BaPt4In6 [I-42m], (001) surface, 10.0 Å film; HISS (remark: doubtful); density of states within about 0.2 eV of the Fermi energy 0.604 states/eV per atom
IrPtSn4 [P4/mmm], (101) surface, 7.4 Å film; HSE; density of states within about 0.2 eV of the Fermi energy 0.285 states/eV per atom
Ba3Ga2Ge2 [Immm]; r²SCAN; density of states within about 0.2 eV of the Fermi energy 0.335 states/eV per atom
CaWF6 [Fm-3m]; GGA-PBEsol; density of states within about 0.2 eV of the Fermi energy 1.805 states/eV per atom
Au6CuIn2(110) [P4_2/mnm], thickness t = 12.5 Å; r²SCAN; density of states within about 0.2 eV of the Fermi energy 0.318 states/eV per atom
BaPd4B(001) [Pnma], thickness t = 11.9 Å; r2SCAN+SOC; density of states within about 0.2 eV of the Fermi energy 0.249 states/eV per atom
LaPd8In2(010) [P-1], thickness t = 6.2 Å; AM05 (remark: doubtful); density of states within about 0.2 eV of the Fermi energy 0.353 states/eV per atom
HfIrGe(10-10) [P6_3mc], thickness t = 11.0 Å; optB88-vdW (remark: doubtful: the cells may differ in a second way, such as a distortion that only some of them made, so their differences needn't come from the stated change); density of states within about 0.2 eV of the Fermi energy 0.632 states/eV per atom
Co3NiCu3(010) [Imm2], thickness t = 5.2 Å; GGA-PBEsol; density of states within about 0.2 eV of the Fermi energy 0.959 states/eV per atom; spin polarisation near the Fermi level -60.89 %; maximum local spin moment 1.859 μB
Zr2PtGe(010) [P2_1/m], thickness t = 7.8 Å; LDA; density of states within about 0.2 eV of the Fermi energy 0.747 states/eV per atom
alpha′-Ag3In [Pm-3m], (111) surface, 9.6 Å film; sX-LDA (remark: doubtful: the k-mesh, or the interpolation on it, may be too coarse); density of states within about 0.2 eV of the Fermi energy 0.398 states/eV per atom
ZrCoGe(001) [Pnma], thickness t = 14.3 Å; HSE; density of states within about 0.2 eV of the Fermi energy 0.496 states/eV per atom
SrAgCu2 [R3m], (11-20) surface, 6.4 Å film; r²SCAN; density of states within about 0.2 eV of the Fermi energy 0.364 states/eV per atom
Pd3Sb2(010) [Ibam], thickness t = 21.7 Å; r²SCAN; density of states within about 0.2 eV of the Fermi energy 0.379 states/eV per atom
Ni3Sn-type UPt3(0001), thickness t = 7.4 Å; HISS; density of states within about 0.2 eV of the Fermi energy 0.105 states/eV per atom; spin polarisation near the Fermi level -1.36 %; maximum local spin moment 1.933 μB
Nb2Sn3(001) [Cmce], thickness t = 10.6 Å; HSE03; density of states within about 0.2 eV of the Fermi energy 0.512 states/eV per atom
AuAg [Pmma], (110) surface, 12.2 Å film; GGA-PBEsol; density of states within about 0.2 eV of the Fermi energy 0.293 states/eV per atom
Ni3Fe(100) [P4/nmm], thickness t = 6.1 Å; r2SCAN+rVV10; density of states within about 0.2 eV of the Fermi energy 0.857 states/eV per atom; spin polarisation near the Fermi level -68.11 %; maximum local spin moment 3.134 μB
MgYAu2 [P63/mmc]; GGA-PBEsol; density of states within about 0.2 eV of the Fermi energy 0.633 states/eV per atom
Co2NiB(110) [I-4], thickness t = 11.8 Å; HISS (remark: doubtful: the cells may differ in a second way, such as a distortion that only some of them made, so their differences needn't come from the stated change); density of states within about 0.2 eV of the Fermi energy 0.144 states/eV per atom; spin polarisation near the Fermi level 55.53 %
Sc2RuIr [Fm-3m]; r2SCAN+SOC; density of states within about 0.2 eV of the Fermi energy 0.447 states/eV per atom; average electron speed at the Fermi level 7.168 10⁵ m/s
RuNi2Cu2Al5, (110) film, about 8 Å thick (on the ordered crystal's own axes); r²SCAN; density of states within about 0.2 eV of the Fermi energy 0.398 states/eV per atom
Zr2Sn [P63/mmc], (11-20) surface, 10.0 Å film; HSE (remark: doubtful); density of states within about 0.2 eV of the Fermi energy 0.483 states/eV per atom
HfPd2Au(110) [P4/mmm], thickness t = 4.8 Å; HSE (remark: doubtful); density of states within about 0.2 eV of the Fermi energy 0.392 states/eV per atom